Simulation summary

## isolated Al adatom on Ru(0001) at an A step (square microfacet)
transition-state theory on PBEsol results
remark: the same calculation in r2SCAN+rVV10 missed its lab check on barriers
rate per path of hopping along the step's foot (25 °C): 50 s⁻¹
rate per path of hopping along the step's foot (100 °C): 8600 s⁻¹
rate per path of hopping along the step's foot (250 °C): 3e+06 s⁻¹
rate per path of hopping along the step's foot (400 °C): 7.7e+07 s⁻¹

## single gold adatom at a close-packed step of Mo(110)
transition-state theory on RPBE with r²SCAN+rVV10's prefactor results
remark: the same calculation in r2SCAN+rVV10 missed its lab check on barriers
rate per path of hopping along the step's foot (25 °C): 5.9e+08 s⁻¹
rate per path of hopping along the step's foot (100 °C): 2.7e+09 s⁻¹
rate per path of hopping along the step's foot (250 °C): 1.5e+10 s⁻¹
rate per path of hopping along the step's foot (400 °C): 4e+10 s⁻¹

## one adsorbed Ir atom at a B-type step (triangular microfacet) of Ir(111) with an alternating Ir–W step edge
transition-state theory on r²SCAN+rVV10 results
remark: this method missed its lab check on barriers; the added element's arrangement is assumed
rate per path of hopping along the step's foot (25 °C): 1.3e-09 s⁻¹
rate per path of hopping along the step's foot (100 °C): 2.4e-05 s⁻¹
rate per path of hopping along the step's foot (250 °C): 1.7 s⁻¹
rate per path of hopping along the step's foot (400 °C): 830 s⁻¹

## one Co adatom at the triangular-microfaceted B step of the Cu(111) surface
transition-state theory on PBEsol with r²SCAN+rVV10's prefactor results
remark: the same calculation in r2SCAN+rVV10 missed its lab check on barriers
rate per path of hopping along the step's foot (25 °C): 2.7e+06 s⁻¹
rate per path of hopping along the step's foot (100 °C): 4.3e+07 s⁻¹
rate per path of hopping along the step's foot (250 °C): 1e+09 s⁻¹
rate per path of hopping along the step's foot (400 °C): 5.7e+09 s⁻¹

## single Rh adatom at an Ge-substituted A-type step of Rh(111), with every second edge atom replaced by Ge
transition-state theory on RPBE with PBEsol's prefactor results
remark: the same calculation in r2SCAN+rVV10 missed its lab check on barriers; the adatom is metastable, as it's lower once it enters or rearranges the surface; the added element's arrangement is assumed
rate per path of hopping along the step's foot (25 °C): 18 s⁻¹
rate per path of hopping along the step's foot (100 °C): 3500 s⁻¹
rate per path of hopping along the step's foot (250 °C): 1.4e+06 s⁻¹
rate per path of hopping along the step's foot (400 °C): 3.8e+07 s⁻¹

## isolated Ru adatom on Co(0001) at an A step (square microfacet)
transition-state theory on r²SCAN+rVV10 with RPBE's prefactor results
remark: this method missed its lab check on barriers
rate per path of hopping along the step's foot (25 °C): 4.1e+09 s⁻¹
rate per path of hopping along the step's foot (100 °C): 1.5e+10 s⁻¹
rate per path of hopping along the step's foot (250 °C): 6.9e+10 s⁻¹